Calculated properties

atomic fluorine adsorbed on the Al–Ni-terminated (110) surface of NiAl, 1.4 fluorine atoms per square nanometre, energetically most favourable site; rev-vdW-DF2 (remark: this method missed its lab check on pure metals; has an imaginary mode, so a lower structure may lie near); adsorption energy (F taken from gaseous HF minus ½ H2, negative if exothermic): -1.03 eV
BH3/α-quartz SiO2(0001), geminal silanol density 9.7 nm⁻², molecularly adsorbed at 0.70 per nm²; r²SCAN+rVV10 (remark: this method missed its lab check); E_ads (vs. ½ B2H6): 0.13 eV
AlMe2Cl adsorbed on GaN(10-10), with one NH2 on each top Ga and one H on each top N, molecularly adsorbed at 1.01 per nm²; rev-vdW-DF2//r²SCAN+rVV10 (remark: not checked against measurements); adsorption energy relative to half a free dimethylaluminium chloride molecule, [AlMe2Cl]2: -1.09 eV
one HF molecule on free-standing nanoporous graphene (one C6 ring removed, 6 pore-edge C atoms replaced by O); HSE06-D3(BJ) on r²SCAN+rVV10 geometries (remark: r2SCAN+rVV10 missed its lab check on the few such cases measured); ΔE_ads in the physisorption well (negative when bound): -0.248 eV
one HF molecule on free-standing monolayer 1H-WS2 with two S vacancies, one in each face and as close as they can be; HSE06-D3(BJ) on r²SCAN+rVV10 geometries (remark: r2SCAN+rVV10 missed its lab check on the few such cases measured; the molecule can also react with the sheet); ΔE_ads in the physisorption well (negative when bound): -0.242 eV
AlCl3 on Si(111) terminated by one Cl atom per surface Si atom, molecularly adsorbed at 0.87 per nm²; RPBE-D3//r²SCAN+rVV10 (remark: not checked against measurements); E_ads (vs. ½ Al2Cl6): 0.27 eV
clean GaP(001)-2×4 with mixed dimers, reaction As4(g) → As4* (adsorption of a growth species), 2.36 nm² cell; HSE06-D3(BJ)//r²SCAN+rVV10 (remark: not checked against measurements); adsorption energy (negative if bound): -1.25 eV
AlCl3 on free-standing single-layer h-BN, molecularly adsorbed at 0.74 per nm²; RPBE-D3//r²SCAN+rVV10 (remark: not checked against measurements); E_ads (vs. ½ Al2Cl6): -0.12 eV
AlCl3 adsorbate on hydroxylated α-phase Al2O3(0001) with surface densities of 5.1 nm⁻² terminal OH and 5.1 nm⁻² bridging OH, molecularly adsorbed at 0.73 per nm²; RPBE-D3//r²SCAN+rVV10 (remark: not checked against measurements; a bond of the surface opens); E_ads (vs. ½ Al2Cl6): -1.45 eV
AlMe3 adsorbed on GaAs(100)-(2×2), ending in As-S pairs, molecularly adsorbed at 0.78 per nm²; rev-vdW-DF2//r²SCAN+rVV10 (remark: not checked against measurements; at best metastable, as a reacted form is lower in r2SCAN+rVV10); adsorption energy with respect to half a free trimethylaluminium dimer: -0.44 eV
atomic N on the Si-terminated hexagonal MoSi2(10-11) surface, 1.4 nitrogen atoms per square nanometre, energetically most favourable site; BEEF-vdW on rescaled rev-vdW-DF2 geometries (remark: the same calculation in rev-vdW-DF2 missed its lab check on pure metals); N adsorbate formation energy relative to NH3(g) less 3/2 H2(g) (negative means exothermic): 0.45 eV
AlMe2Cl adsorbed on hydroxylated MgO(111), with 13.1 bridging OH per nm², molecularly adsorbed at 1.09 per nm²; ωB97M-V//r²SCAN+rVV10 (remark: not checked against measurements); adsorption energy relative to half a free dimethylaluminium chloride molecule, [AlMe2Cl]2: -1.36 eV
AlMe2Cl adsorbed on bare 4H-SiC(11-20), molecularly adsorbed at 0.93 per nm²; rev-vdW-DF2//r²SCAN+rVV10 (remark: the same calculation in r2SCAN+rVV10 missed its lab check); adsorption energy relative to half a free dimethylaluminium chloride molecule, [AlMe2Cl]2: -2.49 eV
one Ne atom on free-standing pristine monolayer 1T-PtSe2; r²SCAN+rVV10 (remark: r2SCAN+rVV10 missed its lab check on the few such cases measured); ΔE_ads in the physisorption well (negative when bound): -0.050 eV
AlMe2Cl adsorbed on bare amorphous InGaZnO4, molecularly adsorbed at 0.86 per nm²; HSE06-D3//r²SCAN+rVV10 (remark: not checked against measurements; one small patch, and a learned potential made the glass; at best metastable, as a reacted form is lower in r2SCAN+rVV10); adsorption energy relative to half a free dimethylaluminium chloride molecule, [AlMe2Cl]2: -2.37 eV
adsorbed AlCl3 on bare Ni(111), molecularly adsorbed at 1.20 per nm²; rev-vdW-DF2 (remark: the same calculation in r2SCAN+rVV10 missed its lab check; at best metastable, as a reacted form is lower in r2SCAN+rVV10); E_ads (vs. ½ Al2Cl6): -1.20 eV
AlCl3 adsorption on fluorinated monoclinic HfO2(001), bridging F coverage 7.6 nm⁻², molecularly adsorbed at 0.95 per nm²; r²SCAN+rVV10 (remark: not checked against measurements; one of several forms of this termination; the surface is metastable, as it has a lower form); E_ads (vs. ½ Al2Cl6): -1.70 eV
F(ads) on the Ru (0001) facet, 1.7 fluorine atoms per square nanometre, energetically most favourable site; BEEF-vdW on rescaled rev-vdW-DF2 geometries (remark: the same calculation in rev-vdW-DF2 missed its lab check on pure metals); adsorption energy (F taken from gaseous HF minus ½ H2, negative if exothermic): -0.39 eV
H-passivated AlN(0001) (2×2) surface with N adatoms, reaction AlCH3(g) → AlCH3* (adsorption of a growth species), periodic surface cell, 1.00 nm²; RPBE//r²SCAN+rVV10 (remark: not checked against measurements; a bond of the slab itself opens); energy of adsorption (negative when energetically favourable): -1.85 eV
one H2O molecule on free-standing monolayer 1H-MoS2 with two S vacancies, one in each face and as close as they can be; rev-vdW-DF2 on r²SCAN+rVV10 geometries (remark: r2SCAN+rVV10 missed its lab check on the few such cases measured; the molecule can also react with the sheet); ΔE_ads in the physisorption well (negative when bound): -0.184 eV
AlCl3 adsorbed on bare GaSb(110), coverage 0.63 per nm², intact; rev-vdW-DF2//r²SCAN+rVV10 (remark: the same calculation in r2SCAN+rVV10 missed its lab check); E_ads (vs. ½ Al2Cl6): -0.97 eV
BH3 on O-precovered Ir(111) (quarter monolayer, fcc hollows, 2×2 periodicity), molecularly adsorbed at 0.98 per nm²; vdW-DF2 (remark: not checked against measurements; at best metastable, as a reacted form is lower in r2SCAN+rVV10); E_ads (vs. ½ B2H6): 0.17 eV
clean Si(001)-(2×1) with its surface layer replaced by As, reaction P2(g) → P2* (adsorption of a growth species), periodic surface cell, 2.36 nm²; HSE06-D3(BJ)//r²SCAN+rVV10 (remark: not checked against measurements); energy of adsorption (negative when energetically favourable): -0.66 eV
AlCl3 on hydroxylated bixbyite In2O3(111) with 3.4 bridging OH per nm², molecularly adsorbed at 0.56 per nm²; rev-vdW-DF2//r²SCAN+rVV10 (remark: not checked against measurements; at best metastable, as a reacted form is lower in r2SCAN+rVV10); E_ads (vs. ½ Al2Cl6): -2.19 eV
AlMe2Cl adsorbed on bare Ge(111), with adatoms and rest atoms (2×2), molecularly adsorbed at 0.60 per nm²; rev-vdW-DF2//r²SCAN+rVV10 (remark: the same calculation in r2SCAN+rVV10 missed its lab check); adsorption energy relative to half a free dimethylaluminium chloride molecule, [AlMe2Cl]2: -0.32 eV
AlMe3 adsorbed on Co(0001), with a full layer of H in fcc hollows, molecularly adsorbed at 1.19 per nm²; vdW-DF2 (remark: not checked against measurements); adsorption energy with respect to half a free trimethylaluminium dimer: -0.25 eV
one He atom on free-standing monolayer h-BN with a four-atom hole (one N and its three neighbours) whose 6 rim atoms are replaced by O; HSE06-D3(BJ) on r²SCAN+rVV10 geometries (remark: r2SCAN+rVV10 missed its lab check on the few such cases measured); ΔE_ads in the physisorption well (negative when bound): -0.025 eV
atomic sulfur adsorbed on the Al–Ir-terminated (110) surface of IrAl, 2.0 sulfur atoms per square nanometre, energetically most favourable site; r²SCAN+rVV10 on rescaled rev-vdW-DF2 geometries (remark: the same calculation in rev-vdW-DF2 missed its lab check on pure metals); reaction energy for H2S(g) → S(ads) + H2(g) (negative if exothermic): -1.57 eV
one Kr atom on free-standing monolayer h-BN with a four-atom hole (one N and its three neighbours) whose 6 rim atoms are replaced by O; HSE06-D3(BJ) on r²SCAN+rVV10 geometries (remark: r2SCAN+rVV10 missed its lab check on the few such cases measured); ΔE_ads in the physisorption well (negative when bound): -0.149 eV
dimethylaluminium chloride adsorbed on adsorbate-free TiC(100), molecularly adsorbed at 0.82 per nm²; rev-vdW-DF2 (remark: the same calculation in r2SCAN+rVV10 missed its lab check); adsorption energy relative to half a free dimethylaluminium chloride molecule, [AlMe2Cl]2: -1.21 eV
H(ads) on the Rh (110) facet, 1.6 hydrogen atoms per square nanometre, energetically most favourable site; rev-vdW-DF2 (remark: this method missed its lab check on pure metals); adsorption energy of H relative to ½ H2(g) (negative = exothermic): -0.41 eV
atomic Cl on the Ni/Si-terminated NiSi(111) surface, axes b < a < c, 1.3 Cl atoms/nm², most stable site; BEEF-vdW on rescaled rev-vdW-DF2 geometries (remark: the same calculation in rev-vdW-DF2 missed its lab check on pure metals); adsorption energy (Cl taken from gaseous HCl minus ½ H2, negative if exothermic): -1.52 eV